Simulation summary

We ran rev-vdW-DF2 on 4-atom Al cluster supported on α-cristobalite SiO2(101) with a single-silanol density of 4.9 nm⁻² (lowest total energy among the structures sampled, no cluster-surface reaction) (remark: the same calculation in r2SCAN+rVV10 missed its lab check; rests on an intact structure that is metastable against reacting with the surface) and found that its average adatom–adatom binding energy per atom of the cluster, isolated-adatom reference (positive = attractive) is 1.05 eV, its formation energy per metal atom (reference: bulk metal) is 1.60 eV, its Eb = (E_slab + n E_atom − E_cluster/slab)/n is 1.75 eV and its fragmentation energy into adsorbed clusters of 2 and 2 atoms is 2.34 eV.

We ran RPBE at r²SCAN's lattice on the complex formed by a silicon vacancy defect and hydrogen at an interstitial site (Vac_Si–H_i) in 4H-silicon carbide (#186) (4H polytype, charge -2, C1 but nearly Cs symmetry, local vibrational mode: the 2nd highest of 3, a bend or wag of H across its bond to C) and found that its ν_harm is 1000 cm⁻¹.

We ran RPBE//rev-vdW-DF2 on an adlayer of MoCp on Mo(111) (1.55 nm² cell) (remark: not checked against measurements) and found that its ΔEf per adsorbate at 0.6 nm^-2 vs. Mo(s), CH4(g), H2(g), mean is 4.65 eV, its ΔEf per adsorbate at 1.3 nm^-2 vs. Mo(s), CH4(g), H2(g), mean is 4.79 eV, its ΔEf per adsorbate at 1.9 nm^-2 vs. Mo(s), CH4(g), H2(g), mean is 5.07 eV, its ΔEf per adsorbate at 2.6 nm^-2 vs. Mo(s), CH4(g), H2(g), mean is 5.16 eV, its ΔEf per adsorbate at 3.2 nm^-2 vs. Mo(s), CH4(g), H2(g), mean is 5.56 eV and its ΔEf per adsorbate at 3.9 nm^-2 vs. Mo(s), CH4(g), H2(g), mean is 6.01 eV.

We ran r²SCAN on HSE06 geometries on the complex formed by hydrogen at an interstitial site and hydrogen at an interstitial site (H_i–H_i) in hafnium silicate (HfSiO4) (#141) (charge -1, spin 1/2, about C2 symmetry, nucleus: O with 1 Si at 1.64 Å and 2 Hf at 2.12 to 2.31 Å, 1.98 Å from the atom with the most spin, mean of 2 alike) (remark: this charge is never the stable one; the sign means little, as η is near 1) and found that its electric quadrupole interaction constant eQV_zz/h of O-17 is -2.69 MHz.

When a surface Zn atom (bonded to 4 O; 1.3 Å below the adsorbate-free surface's top heavy atom; one of 2 alike) beside intact adsorbed MeOH on ZnO(0001) (wurtzite, hydroxylated, 5.6 bridging OH/nm²) (surface concentration Γ = 0.92 nm⁻²) is calculated with r²SCAN ΔSCF on r²SCAN+rVV10 geometries (remark: the slab has an unscreened polarization field; the slab's own field lowers the top's lines by roughly 0.2 eV against the substrate's; a bond of the surface opens), the Zn 2p3/2 relative binding energy (substrate line set to zero) is 0.29 eV and the Zn 2p3/2 core-level shift excluding final-state screening, relative to the same line of the substrate is 0.13 eV.

We ran transition-state theory with Eckart tunneling on PW6B95-D3(BJ)//ωB97X-D3(BJ) on the gas-phase reaction Hf(CH3)2Cp2 + Si(OH)2(OSiH3)2 → Hf(OSi(OH)(OSiH3)2)(CH3)Cp2 + CH4 (second reactant: a molecular model of a geminal silanol; surface modeled: silica) (remark: not checked against measurements) and found that its log10 k_HPL at 100 °C (k in cm³/molecule/s) is -17.6, its log10 k_HPL at 200 °C (k in cm³/molecule/s) is -17.8, its log10 k_HPL at 300 °C (k in cm³/molecule/s) is -17.9 and its log10 k_HPL at 400 °C (k in cm³/molecule/s) is -17.9.

We ran transition-state theory on HSE06-D3(BJ)//r²SCAN+rVV10 on the reaction [C2H3O2]* + Mo(C6H6)2 → [C2H3O2]Mo(C6H6)* + C6H6 at a full inhibitor layer of acetic acid (bound by AcOH + OH* → C2H3O2* + H2O; 5.4 per nm²), less one molecule per cell, on amorphous Al2O3 surface with an OH density of 7.2 nm⁻² (1.11 nm² slab cell, gas phase at 10 Pa) (remark: not checked against measurements; a lower path may exist; a structure isn't fully relaxed; from a constrained structure, not a true saddle; one patch of a glass that a learned potential made; the constraint may raise the top; the reference layer relaxed to a lower form; the slab has a lower form; the true top may be higher; with estimated vibrations) and found that its log10 of the net turnover frequency in s⁻¹ at 150 °C, neglecting competing reactions is -23.6, its log10 of the net turnover frequency in s⁻¹ at 250 °C, neglecting competing reactions is -19.3 and its log10 of the net turnover frequency in s⁻¹ at 350 °C, neglecting competing reactions is -16.3.

We ran r2SCAN on gallium oxide (Ga2O3) (#12) (β-gallia type, b < c < a setting, β = 104°, biaxially strained with εxx = εyy ≥ 0 and σzz = 0, z normal to (100)) and found that its true stress averaged over the two in-plane directions at ε_biax = 0.8% is 2.02 GPa, its true stress averaged over the two in-plane directions at ε_biax = 2% is 4.89 GPa, its true stress averaged over the two in-plane directions at ε_biax = 4% is 9.21 GPa and its true stress averaged over the two in-plane directions at ε_biax = 6% is 12.9 GPa.

We ran ωB97M-V/SMD//B3LYP-D4 on the aqueous cleavage of the Si-O bond of Si(OH)-O at a bridgehead of the cage Si(OSiH2O)3SiH (a cluster model of SiO2) by F⁻ (3 added explicit waters, c(etchant) = 1 mol/L, along the associative path) (remark: this method missed its lab check) and found that its ΔG(separated reactants → reactant complex) at 25 °C is 21.2 kJ mol⁻¹, its Gibbs free energy of the first transition state (Si-F bond formation) relative to the separated reactants at 25 °C is 46.4 kJ mol⁻¹, its Gibbs energy of the addition intermediate at 25 °C measured from the isolated reactants is 20.7 kJ mol⁻¹, its Gibbs free energy of TS2 (Si–O bond cleavage) relative to the separated reactants at 25 °C is 55.8 kJ mol⁻¹ and its ΔG(separated reactants → product complex) at 25 °C is 20.7 kJ mol⁻¹.

When the reaction Si-C + NH3 → Si-NH2 + H-C of one molecule with one Si-C bond in hydrogenated amorphous silicon carbonitride (SiCN:H) with 21% H (modelled as Si46N32C26H28) (at one 1.9 Å bond picked as typical, with the attacked Si bonded to 2 N and 2 C, and the leaving C to 2 H and 2 Si at angles of 107°, 110° and 112° to the bond) is calculated with r²SCAN on r²SCAN+rVV10 geometries (remark: not checked against measurements; the glass is a bond-switching model; other bonds change too; this glass's gap and easiest reactions may be those of defects), the reactant complex energy with respect to the isolated molecule and the empty glass is 2.03 eV.

We ran r²SCAN+rVV10//rev-vdW-DF2 on cyclo[C(C(CH2)(CH3))CHCHC(CH2)CHCH] adsorbed on Ru(0001) (remark: the same calculation in rev-vdW-DF2 missed its lab check) and found that its energy of formation from CH4(g) and H2(g) is 7.20 eV.

When substitutional F on the O site in amorphous Ga-Zn-O (Ga:Zn = 1:5) (parent site O, CN = 3: Ga 1.81 Å, Zn 1.86 Å, Zn 1.92 Å, Fermi level: CBM, references: ½F2, ½O2) is calculated with HSE06 (relaxed in HSE06) (remark: a learned potential made the glass; not checked against measurements; one site in one model), the formation energy of the defect in the +1 charge state is -0.66 eV.